First-principles data

zircon (ZrSiO4), F_O–N_O pair, charge -1, spin 1/2, about Cs symmetry, nucleus: Zr with 7 O at 2.15 to 2.32 Å and 1 F at 2.26 Å, with the most spin | DFT-HSE06 (remark: hardly checked against measurements for such a metal; this charge is never the stable one; much of the isotropic part may be the PAW potential's error; the isotropic part is numerically unsure by about 3 MHz; the orbital term is left out, and may be large; the isotropic part lacks core polarization) | ⁹¹Zr hyperfine interaction tensor eigenvalue closest to zero: 142 MHz | intermediate-magnitude principal value of the ⁹¹Zr hyperfine tensor: 143 MHz | A(⁹¹Zr) principal value (largest in magnitude): 226 MHz